{"compound": "AgIn6Au5Sn3", "space_group": "P1", "system": "neutral tin-on-gold antisite (next to 1 Ag, 6 In and 1 Sn), 30-site supercell, all Δμ = 0 relative to the elemental phases", "method": "optB88-vdW", "remark": "doubtful: it includes the strain energy of another functional's geometry", "defect formation energy [eV]": 1.1}
{"compound": "ZrMnRh2", "space_group": "Fm-3m", "system": "neutral Zr vacancy, 32-atom cell, from the pure elements", "method": "MACE-MPA-0 (machine-learned potential)", "defect formation energy [eV]": 3.6}
{"compound": "Cu4Zn8Sn", "space_group": "C2/m", "system": "neutral copper-on-zinc antisite (10-fold site), 26-site supercell, all Δμ = 0 relative to the elemental phases", "method": "r2SCAN", "defect formation energy [eV]": 0.0}
{"compound": "Y2Ni4Ge3Si", "space_group": "P-4m2", "system": "neutral germanium-on-nickel antisite (site 1 of 3), 30-site supercell, all Δμ = 0 relative to the elemental phases", "method": "r2SCAN", "defect formation energy [eV]": 0.9}